Simulation summary

crystal	space group	system	method	remark	E$_{form}$ [eV atom⁻¹]
orthorhombic Mn-Fe-Co compound MnFeCo	Cmmm, No. 65	superlattice, 1/1 stacking	DFT (LDA)	doubtful: it includes the strain energy of another functional's geometry	0.13